First-principles data

DFT (PBEsol) gives B4 Ni1 in R-3m, #166 a lowest optical phonon at the zone centre (negative if imaginary) of 291.1 cm⁻¹.
PET-OMAD-S (machine-learned potential) predicts that Nb1 Si2 Zr2 in P4/mbm, #127 has a lowest optical phonon at the zone centre (negative if imaginary) of 101.5 cm⁻¹.
SevenNet-0 (machine-learned potential) gives HfPd2Cu in I4/mmm a lowest optical phonon at the zone centre (negative if imaginary) of 94.41 cm⁻¹.
SevenNet-0 (machine-learned potential) gives Ag1 Au2 Rh1 Sc4 in R-3m, #166 a lowest optical phonon at the zone centre (negative if imaginary) of -28.93 cm⁻¹.
DFT (PBEsol) predicts that Ni3Ge2 in R-3m has a lowest optical phonon at the zone centre (negative if imaginary) of 86.85 cm⁻¹.
PET-OMAD-S (machine-learned potential) gives In1 Sb1 Te4 in C2/m, #12 a lowest optical phonon at the zone centre (negative if imaginary) of 45.76 cm⁻¹.
DFT (PBEsol) predicts that Al3 Nb2 Pd1 in P6<sub>3</sub>/mmc, #194 has a lowest optical phonon at the zone centre (negative if imaginary) of 106.5 cm⁻¹.
EAM (force field) predicts that Co1 Ni3 Pd1 in Cm, #8 has a lowest optical phonon at the zone centre (negative if imaginary) of 120.3 cm⁻¹.
DFT (PBEsol) gives As1 Ba1 Mn2 P1 in I4mm, #107 a lowest optical phonon at the zone centre (negative if imaginary) of 100.6 cm⁻¹.
Stillinger-Weber (force field) gives Cd2Zn3S2Se3 in R3m a lowest optical phonon at the zone centre (negative if imaginary) of 46.78 cm⁻¹.
rev-vdW-DF2 predicts that HfS2Cl2 in C2/m has a lowest optical phonon at the zone centre (negative if imaginary) of 86.35 cm⁻¹.
DFT (PBEsol) predicts that BaSrSbI in R3m has a lowest optical phonon at the zone centre (negative if imaginary) of 54.25 cm⁻¹.
DFT (PBEsol) predicts that Al2 Au2 Cu3 in C2/m, #12 has a lowest optical phonon at the zone centre (negative if imaginary) of 72.37 cm⁻¹.
SevenNet-0 (machine-learned potential) gives Co7 Pt3 in C2/m, #12 a lowest optical phonon at the zone centre (negative if imaginary) of 58.56 cm⁻¹.
DFT (PBEsol) gives Cd2 Cs1 K1 P2 in P-3m1, #164 a lowest optical phonon at the zone centre (negative if imaginary) of 44.24 cm⁻¹.
PET-OMat-S (machine-learned potential) predicts that Co1 Sc4 in I4/m, #87 has a lowest optical phonon at the zone centre (negative if imaginary) of 77.81 cm⁻¹.
EAM (force field) gives Ag1 Pt8 in I4/mmm, #139 a lowest optical phonon at the zone centre (negative if imaginary) of -32.65 cm⁻¹.
PET-OMat-S (machine-learned potential) predicts that Mo1 Ta5 in P4/mmm, #123 has a lowest optical phonon at the zone centre (negative if imaginary) of 52.05 cm⁻¹.
PET-OMat-S (machine-learned potential) predicts that Ti6In2N in Fm-3m has a lowest optical phonon at the zone centre (negative if imaginary) of 88.27 cm⁻¹.
SevenNet-0+D3(BJ) (machine-learned potential) gives Sn3Pt2S10 in C2/m a lowest optical phonon at the zone centre (negative if imaginary) of 27.44 cm⁻¹.
MACE-MPA-0 (machine-learned potential) gives SrRhNiSb2 in P4/nmm a lowest optical phonon at the zone centre (negative if imaginary) of 55.74 cm⁻¹.
EAM (force field) predicts that TaWAu in P4/nmm (remark: doubtful: it relaxed to a cell whose proportions differ from the given one's by over 8%) has a lowest optical phonon at the zone centre (negative if imaginary) of 66.31 cm⁻¹.
DFT (PBEsol) gives Al1 Ga1 Se4 Sr1 in P4/nbm, #125 a lowest optical phonon at the zone centre (negative if imaginary) of 47.58 cm⁻¹.
DFT (PBEsol) gives Au1 Ge1 Hf4 N2 in P-6m2, #187 a lowest optical phonon at the zone centre (negative if imaginary) of 53.41 cm⁻¹.
DFT (PBEsol) predicts that Co1 Fe1 Ga1 in I4mm, #107 has a lowest optical phonon at the zone centre (negative if imaginary) of 213.8 cm⁻¹.
EAM (force field) gives Cu1 Ti1 W1 in P4/nmm, #129 a lowest optical phonon at the zone centre (negative if imaginary) of 99.79 cm⁻¹.
Stillinger-Weber (force field) predicts that Cd2Hg3Te5 in Imm2 has a lowest optical phonon at the zone centre (negative if imaginary) of 35.01 cm⁻¹.
PET-OMAD-S (machine-learned potential) gives LaY5Bi6 in C2/m a lowest optical phonon at the zone centre (negative if imaginary) of 36.60 cm⁻¹.
DFT (PBEsol) predicts that Ag2Cu3 in I4/mmm has a lowest optical phonon at the zone centre (negative if imaginary) of 89.99 cm⁻¹.
DFT (PBEsol) gives Al5 Ga1 Ni6 in Cmmm, #65 a lowest optical phonon at the zone centre (negative if imaginary) of 80.50 cm⁻¹.
DFT (PBEsol) gives Al5 Ni1 Rh2 Ru2 in P4mm, #99 a lowest optical phonon at the zone centre (negative if imaginary) of 81.67 cm⁻¹.
MACE-MPA-0 (machine-learned potential) predicts that Ge2 Ni3 Zr1 in P6<sub>3</sub>/mmc, #194 has a lowest optical phonon at the zone centre (negative if imaginary) of 62.33 cm⁻¹.